crystal & case & method & remark & result \\
\hline
gas-phase reaction AlCp3 + H2O → AlCp2(OH) + CpH & - & ωB97M(2)//PBE0-D3(BJ) & not checked against measurements; the reactants first form a complex; the barrier from the reactants' complex may be much higher & H$_{TS}$ − ΣH(separated reactants) at 298 K, one step -29.0 kJ/mol \\
gas-phase reaction InCl2(NMe2) → InHCl2 + MeN=CH2 & - & ωB97M-V//PBE0-D3(BJ) & not checked against measurements & single-step barrier height in enthalpy at 298 K 162.1 kJ/mol; ΔG‡ (298 K, 1 bar), one step 163 kJ/mol; ΔG‡ (500 K, 1 bar), one step 162 kJ/mol; ΔG‡ (700 K, 1 bar), one step 161 kJ/mol \\
the gas-phase silylation SiH(CH3)3 + SiH4 → CH3SiH(CH3)SiH3 + CH4 & - & r²SCAN-D4//ωB97X-D3(BJ) & not checked against measurements & enthalpy of activation at 298 K (singlet pathway, from separated reactants) 292.5 kJ/mol \\
gas-phase reaction PH3 + H2O → PH2(OH) + H2 & - & r²SCAN-D4//PBE0-D3(BJ) & not checked against measurements; the barrier from the reactants' complex may be much higher & H$_{TS}$ − ΣH(separated reactants) at 298 K, one step 255.5 kJ/mol \\
gas-phase reaction AlMe2(NEtMe) → AlHMe2 + MeN=CHMe & - & ωB97M(2)//PBE0-D3(BJ) & not checked against measurements; the saddle lies below the separated products & single-step barrier height in enthalpy at 298 K 149.5 kJ/mol \\
the gas-phase reaction Zr(CH3O)(MeCp)2(CH3) → Zr(cyclo[C(CH2)CHCHCHCH])(MeCp)(CH3) + CH3OH & - & ωB97M(2)//PBE0-D3(BJ) & the same calculation in ωB97M-V missed its lab check on main-group barriers; the saddle lies below the separated products & activation enthalpy of an individual reaction step at 298 K 188.2 kJ/mol \\
abstraction WO$_{2}$Cl$_{2}$(g) + H(g) → WO$_{2}$Cl(g) + HCl(g) & - & CCSD(T)//ωB97X-D3(BJ) & the same calculation in ωB97M-V missed its lab check on activation energies; strong spin-orbit coupling is left out; its basis overbinds saddles with such heavy atoms, so the barrier is probably too low & enthalpy of the doublet transition state relative to the separated reactants at 298 K 16.3 kJ/mol \\
gas-phase reaction SiMe3(tBu) → SiHMe3 + Me2C=CH2 & - & CCSD(T)//PBE0-D3(BJ) & not checked against measurements & single-step barrier height in enthalpy at 298 K 380.7 kJ/mol \\
gas-phase reaction Bi(NEtMe)3 + NH3 → Bi(NH2)(NEtMe)2 + HNEtMe & - & CCSD(T)//PBE0-D3(BJ) & not checked against measurements; the barrier from the reactants' complex may be much higher & H$_{TS}$ − ΣH(separated reactants) at 298 K, one step 60.4 kJ/mol \\
gas-phase reaction Si(vinyl)Cl3 → SiHCl3 + C2H2 & - & ωB97M(2)//PBE0-D3(BJ) & not checked against measurements & single-step barrier height in enthalpy at 298 K 383.1 kJ/mol \\
the gas-phase reaction HfCpEt3 → HfCpHEt2 + C2H4 & - & CCSD(T)//ωB97M-V & not checked against measurements; the saddle lies below the separated products & single-step barrier height in enthalpy at 298 K 108.2 kJ/mol \\
homogeneous gas-phase Nb((CH$_{3}$)$_{3}$CN)(N(CH$_{3}$)$_{2}$)3 + SiH$_{4}$ reaction producing Nb((CH$_{3}$)$_{3}$CNH)(N(CH$_{3}$)$_{2}$)3(SiH$_{3}$) & - & PW6B95-D3(BJ)//ωB97X-D3(BJ) & not checked against measurements & enthalpy of activation at 298 K (singlet pathway, from separated reactants) 121.4 kJ/mol \\
gas-phase reaction TiI4 + HF → TiFI3 + HI & - & PBE0-D3(BJ) & not checked against measurements; the barrier from the reactants' complex may be much higher & H$_{TS}$ − ΣH(separated reactants) at 298 K, one step 30.9 kJ/mol; activation entropy ΔS‡ at 298 K and 1 bar, elementary step, referenced to the isolated reactants -124 J/(mol K) \\
gas-phase reaction cyclo[CH(SiCl3)CHCHCHCH] → cyclo[C(SiCl2)CHCHCHCH] + HCl & - & r²SCAN-D4//PBE0-D3(BJ) & the same calculation in ωB97M-V missed its lab check on main-group barriers; the saddle lies below the separated products & activation enthalpy of an individual reaction step at 298 K 273.2 kJ/mol \\
the gas-phase reaction RuO4 + SiH(OSiH3)3 → RuH(O)3(OSi(OSiH3)3) & second reactant: a molecular model of a hydride; surface modeled: silica & ωB97M-V//ωB97X-D3(BJ) & not checked against measurements & enthalpy of activation at 298 K (singlet pathway, from separated reactants) 129.3 kJ/mol \\
the gas-phase reaction Ga(NMe2)3 + HF → GaF(NMe2)2 + HNMe2 & - & r²SCAN-D4//PBE0-D3(BJ) & not checked against measurements; the reactants first form a complex; the barrier from the reactants' complex may be much higher & H$_{TS}$ − ΣH(separated reactants) at 298 K, one step -54.1 kJ/mol \\
gas-phase reaction Si(CH3)3(N(CH3)2) + Si(OH)2(OSiH3)2 → Si(CH3)3(OSi(OH)(OSiH3)2) + HN(CH3)2 & second reactant: a molecular model of a geminal silanol; surface modeled: silica & r²SCAN-D4//ωB97X-D3(BJ) & not checked against measurements & enthalpy of activation at 298 K (singlet pathway, from separated reactants) 19.1 kJ/mol \\
gas-phase reaction Mo(OEt)6 + H2O → Mo(OH)(OEt)5 + EtOH & - & ωB97M-V//PBE0-D3(BJ) & not checked against measurements; the barrier from the reactants' complex may be much higher & H$_{TS}$ − ΣH(separated reactants) at 298 K, one step 59.1 kJ/mol; one-step Gibbs activation energy at 298 K and 1 bar with respect to the free reactants 111 kJ/mol; one-step Gibbs activation energy at 500 K and 1 bar with respect to the free reactants 146 kJ/mol; one-step Gibbs activation energy at 700 K and 1 bar with respect to the free reactants 180 kJ/mol \\
gas-phase reaction Ga(nBu)Cl2 → GaHCl2 + C4H8 & C4H8: 1-butene & ωB97M-V//PBE0-D3(BJ) & this method missed its lab check & single-step barrier height in enthalpy at 298 K 176.1 kJ/mol; ΔG‡ (298 K, 1 bar), one step 178 kJ/mol; ΔG‡ (500 K, 1 bar), one step 179 kJ/mol; ΔG‡ (700 K, 1 bar), one step 180 kJ/mol \\
homogeneous gas reaction in which NbCl$_{5}$ and SiH$_{2}$I$_{2}$ swap ligands to yield NbCl$_{4}$I and SiH$_{2}$ClI & - & PW6B95-D3(BJ)//ωB97X-D3(BJ) & not checked against measurements & enthalpy of activation at 298 K (singlet pathway, from separated reactants) 52.3 kJ/mol \\
gas-phase oxidative addition Rh(MeCp) + NH3 → RhH(MeCp)(NH2) & - & CCSD(T)//ωB97X-D3(BJ) & the same calculation in ωB97M-V missed its lab check on activation energies; its basis overbinds saddles with such heavy atoms, so the barrier is probably too low & enthalpy of activation at 298 K (singlet pathway, from separated reactants) -10.9 kJ/mol \\
gas-phase addition Nb((CH3)3CN)(N(CH3)2)3 + H2 → NbH((CH3)3CNH)(N(CH3)2)3 & - & r²SCAN-D4//ωB97X-D3(BJ) & not checked against measurements & enthalpy of activation at 298 K (singlet pathway, from separated reactants) 113.0 kJ/mol \\
gas-phase reaction AlH2Br → AlBr + H2 & - & ωB97M(2)//PBE0-D3(BJ) & the same calculation in ωB97M-V missed its lab check on main-group barriers; the program warned about an electronic state & activation enthalpy of an individual reaction step at 298 K 326.7 kJ/mol \\
gas-phase reaction Zr(nPr)(NMe2)3 → ZrH(NMe2)3 + propene & - & CCSD(T)//PBE0-D3(BJ) & not checked against measurements & single-step barrier height in enthalpy at 298 K 128.3 kJ/mol \\
gas-phase reaction SrCp2 + H2O → SrCp(OH) + CpH & - & ωB97M-V//PBE0-D3(BJ) & not checked against measurements; the saddle lies below the separated products; the barrier from the reactants' complex may be much higher & H$_{TS}$ − ΣH(separated reactants) at 298 K, one step 19.9 kJ/mol; one-step Gibbs activation energy at 298 K and 1 bar with respect to the free reactants 63 kJ/mol; one-step Gibbs activation energy at 500 K and 1 bar with respect to the free reactants 93 kJ/mol; one-step Gibbs activation energy at 700 K and 1 bar with respect to the free reactants 122 kJ/mol \\
gas-phase reaction Al(CH3CH(CH2)CH3)2(N(CH3)2) → Al(CH3CH(CH2)CH3)(N(CH3)2)(CH3) + CH3CHCH2 & - & PBE0-D3(BJ) & the same calculation in ωB97M-V missed its lab check on main-group barriers & activation enthalpy of an individual reaction step at 298 K 170.5 kJ/mol; activation entropy at 298 K and 1 bar (one step) -7 J/(mol K) \\
gas-phase addition of HCl to MoOF$_{4}$ to form Mo(OH)ClF$_{4}$ & - & CCSD(T)//ωB97X-D3(BJ) & not checked against measurements; its basis overbinds saddles with such heavy atoms, so the barrier is probably too low & enthalpy of activation at 298 K (singlet pathway, from separated reactants) 120.7 kJ/mol \\
gas-phase addition of HI to MoOCl$_{4}$ to form Mo(OH)Cl$_{4}$I & - & PBE0-D3(BJ)//ωB97X-D3(BJ) & not checked against measurements & enthalpy of activation at 298 K (singlet pathway, from separated reactants) 93.5 kJ/mol \\
the gas-phase reaction SiCl3OC(CH3)(CHC(CH3)(O)) → CH3C(O)CHCCH2 + SiCl3OH & - & CCSD(T)//PBE0-D3(BJ) & the same calculation in ωB97M-V missed its lab check on main-group barriers & activation enthalpy of an individual reaction step at 298 K 307.8 kJ/mol \\
the gas-phase protolysis TaCl5 + CH3CH(CH3)OH → Ta(CH3CH(CH3)O)Cl4 + HCl & - & ωB97M-V//ωB97X-D3(BJ) & this method missed its lab check on activation energies & enthalpy of activation at 298 K (singlet pathway, from separated reactants) -20.6 kJ/mol \\
the gas-phase reaction Nb(NtBu)(NEt2)3 → Nb(NtBu)(NHEt)(NEt2)2 + C2H4 & - & ωB97M-V//PBE0-D3(BJ) & not checked against measurements & single-step barrier height in enthalpy at 298 K 268.6 kJ/mol; ΔG‡ (298 K, 1 bar), one step 270 kJ/mol; ΔG‡ (500 K, 1 bar), one step 270 kJ/mol; ΔG‡ (700 K, 1 bar), one step 270 kJ/mol \\
gas-phase reaction Hf(MeCp)2Me(OMe) + NH3 → Hf(MeCp)2Me(NH2) + MeOH & - & r²SCAN-D4//ωB97M-V & not checked against measurements; the barrier from the reactants' complex may be much higher & H$_{TS}$ − ΣH(separated reactants) at 298 K, one step 74.9 kJ/mol \\